Calculated properties

PtAl$_{3}$ intermetallic (Cmcm); DFT-HSE06; near-Fermi-level density of states (DOS, window half-width ≈ 0.4 eV) 0.231 states/eV per atom
Fr3As (P63/mmc), neutral O interstitial, 24-atom cell; DFT-PBEsol; near-Fermi-level density of states (DOS, window half-width ≈ 0.4 eV) 0.995 states/eV per atom
scandium monoselenide (ScSe) (P6$_{3}$/mmc), neutral vacant Se site (Va$_\text{Se}$) (site 2 of 2), simulation box of 32 atoms; HISS; near-Fermi-level density of states (DOS, window half-width ≈ 0.4 eV) 0.362 states/eV per atom
ScHfPt$_{4}$In$_{2}$ intermetallic (P$\bar{6}$m2), neutral In on the Pt site (In$_\text{Pt}$) (next to 1 Hf, 3 In, 4 Pt and 3 Sc), simulation box of 32 atoms; DFT-PBEsol; near-Fermi-level density of states (DOS, window half-width ≈ 0.4 eV) 0.444 states/eV per atom
zirconium indium nitride Zr$_{2}$InN (P6$_{3}$/mmc), Se atom occupying a N lattice site (Se$_\text{N}$), 1 in every 8 substituted; HSEsol; near-Fermi-level density of states (DOS, window half-width ≈ 0.4 eV) 0.340 states/eV per atom
L12 ScGa3 (Pm-3m); DFT-PBEsol (remark: doubtful); near-Fermi-level density of states (DOS, window half-width ≈ 0.4 eV) 0.346 states/eV per atom
copper zinc germanide Cu$_{6}$Zn$_{5}$Ge (P2/m), neutral vacant Cu site (Va$_\text{Cu}$) (next to 4 Cu, 1 Ge and 7 Zn), simulation box of 24 atoms; DFT-r2SCAN; near-Fermi-level density of states (DOS, window half-width ≈ 0.4 eV) 0.249 states/eV per atom
Ti7CN6 (C2/m); MS0; near-Fermi-level density of states (DOS, window half-width ≈ 0.4 eV) 0.380 states/eV per atom
A15 V$_{3}$Pt (Pm$\bar{3}$n), Ta atom occupying a vanadium lattice site (Ta$_\text{V}$), 1 in every 24 substituted; r2SCAN+SOC; near-Fermi-level density of states (DOS, window half-width ≈ 0.4 eV) 1.128 states/eV per atom
B8 aluminum monophosphide, Rh atom occupying an Al lattice site (Rh$_\text{Al}$), 1 in every 24 substituted; AM05; near-Fermi-level density of states (DOS, window half-width ≈ 0.4 eV) 0.176 states/eV per atom
Mg3Pd2Ag3 (P-62m), neutral Mg vacancy, 24-atom cell; DFT (LDA); near-Fermi-level density of states (DOS, window half-width ≈ 0.4 eV) 0.322 states/eV per atom
LaScGa$_{2}$ intermetallic (P4/mmm), Ba atom occupying a La lattice site (Ba$_\text{La}$), 1 in every 8 substituted; DFT-PBEsol; near-Fermi-level density of states (DOS, window half-width ≈ 0.4 eV) 0.647 states/eV per atom